{"compound": "ordered Hg₀.₅Cd₀.₅Te₀.₅Se₀.₅", "space_group": "#160", "system": "(11-20) facet", "method": "r²SCAN+rVV10", "surface energy [J/m2]": 0.32}